| Formula | Symmetry | Case | Method | Remark | Result | lab value |
|---|---|---|---|---|---|---|
| BiSb (bismuth antimonide) | #216 | - | PBEsol | doubtful: it includes the strain energy of another functional's geometry | relative energy vs. the R3m polymorph 326.2 meV per atom | - |
| KCl (muriate of potash) | - | - | PBEsol | - | volumetric mass density 2.042 g cm⁻³; nearest-neighbor distance averaged over all atoms 3.118 Å; lattice parameter a 6.236 Å; average distance from the Cl site to its 6 nearest neighbors 3.118 Å | density = 1.984 g/cm³ (sylvine), a = 6.28 Å (298 K, x-ray diffraction) |
| Hf3ZrO8 | Amm2 | - | PET-OMAD-S (machine-learned potential) | - | volume per atom 11 Å3/atom | - |
| GaSr2SbO6 | #225 | +2% equibiaxial strain in (110), other strain components zero | PBEsol | - | strain energy per atom 10.39 meV per atom; mean in-plane stress σ_∥ (positive = tensile) 7.006 GPa | - |
| Ag | Fm-3m | - | GFN1-xTB (tight binding) | - | isotropic aggregate V_P 3.850 km/s; S-wave velocity of the polycrystalline material 1.490 km/s; θ_D from the mean sound velocity 188.7 K | longitudinal speed of sound = 3.6 km/s (isotropic), transverse speed of sound = 1.6 km/s (0.99 fine), Debye temperature = 215 K (fcc, 298 K) |
| ScGaCu2O4 | #164 | in the unit cell of Cu2GaAlO4 | MACE-MPA-0 (machine-learned potential) | - | K_0 222 GPa | - |
| Pd2TeSeS2 | P21 | at 8 GPa | r2SCAN | - | average DOS within approximately ±0.4 eV of the Fermi level 0.524 states/eV per atom | - |
| Co4Mn2GeSb | #166 | (0001) plane strained biaxially by -2% | PBEsol | - | net magnetic moment μ 1.3 μB/atom | - |
| SiGe | Pmm2 | +1.6% biaxial strain in the (001) plane | vdW-DF | - | volume per atom 24 Å3/atom | - |
| ordered Na0.5Li0.5GaTe2 | #112 | - | PET-MAD-S 1.6 (machine-learned potential) | - | volume per atom 32 Å3/atom | - |
| CoRe2Ca3O9 | #63 | - | PBE+U | - | lattice parameter a 5.697 Å; b-axis lattice constant 9.940 Å; c-axis length 13.19 Å | - |
| Rb2GeSe3 | #12 | under uniaxial strain of -2.4% in the [001] direction, other dimensions fixed | PBE0@PBE | - | theoretical E_gap 3.1 eV | - |
| AlGa5N6 | #146 | -1% uniaxial deformation along [0001] | PBEsol | - | volume per atom 11 Å3/atom | - |
| 1T-chromium disulfide | - | - | r2SCAN | - | average DOS within approximately ±0.2 eV of the Fermi level 0.479 states/eV per atom; mean Fermi velocity ⟨v_F⟩ 4.118 10⁵ m/s; DOS spin polarization near E_F 67.83 %; maximum atom-resolved spin moment 2.554 Bohr magnetons | - |
| NaNbO3 (sodium metaniobate) | #160 | (0001) plane strained biaxially by -1.5% | SevenNet-0 (machine-learned potential) | - | strain energy per atom 4.307 meV per atom; mean in-plane stress σ_∥ (positive = tensile) -3.547 GPa | - |
| Al5Ta3 | #47 | - | LAK | - | average DOS within approximately ±0.2 eV of the Fermi level 0.429 states/eV per atom | - |
| matlockite-type BaFBr | - | - | PW91 | - | directionally averaged hole effective mass (harmonic mean) 1.234 m0 | - |
| ordered In0.25Al0.75P0.5As0.5 | #156 | - | GFN1-xTB (tight binding) | - | volume per atom 23 Å3/atom | - |
| fcc calcium metal | #225 | - | PBE | - | K_0 18 GPa | bulk modulus = 18.3 GPa (fcc) |
| TiCo2O5 | #63 | - | PBE+U | - | formation energy per atom -2.0 eV per atom | - |
| ordered WS0.5Se1.5 | #156 | -0.75% uniaxial deformation along [1-100] | r2SCAN+D3(BJ) | - | lattice parameter a 3.246 Å; c-axis length 12.92 Å; volumetric mass density 8.923 g cm⁻³; nearest-neighbor distance averaged over all atoms 2.483 Å; shortest center-to-vertex distance in the W coordination polyhedron 2.412 Å; distance from W to its farthest first-shell neighbor 2.529 Å | - |
| TaW3Si5 | #8 | - | optB88-vdW | - | volume per atom 15 Å3/atom | - |
| ordered Ta0.5Nb0.5Ru | #123 | - | PBEsol | without LO-TO splitting | highest phonon wavenumber at q = 0 (without LO–TO splitting) 205 1/cm | - |
| WMgSr2S6 | #87 | - | PBEsol | - | formation energy per atom -1.2 eV per atom | - |
| HfTiO4 | P-4m2 | at 6 GPa | MACE-MPA-0 (machine-learned potential) | - | volume per atom 10 Å3/atom | - |
| Zr2NbTe6 | #12 | - | SCAN | doubtful: it includes the strain energy of another functional's geometry | formation energy per atom -0.8 eV per atom | - |
| chalcopyrite magnesium silicon nitride | - | -1% uniaxial deformation along [001] | revPBE | doubtful: the differences between the cells may be largely numerical noise or rounding | electron effective mass m* 0.43 m0 | - |
| SnSi5 | #156 | (0001) plane strained biaxially by +1.2% | r2SCAN | - | volume per atom 23 Å3/atom | - |
| RuTiBa2O6 | #25 | - | PBEsol | - | distance from Ti to its farthest first-shell neighbor 2.008 Å | - |
| CdLa4OS6 | #186 | - | r2SCAN | - | second-order elastic constant C33 132.3 GPa; second-order elastic constant C44 28.33 GPa; Hill-averaged Poisson ratio 0.313; isotropic aggregate V_P 4.653 km/s; S-wave velocity of the polycrystalline material 2.426 km/s; θ_D from the mean sound velocity 285.2 K | - |
| ordered Ta0.8Nb0.2C | #187 | - | PBE | - | theoretical E_gap 0.0 eV | - |
| Mo3Ti3C4Si2 | #156 | (0001) plane strained biaxially by +1.6% | PW91 | - | average DOS within approximately ±0.4 eV of the Fermi level 0.496 states/eV per atom | - |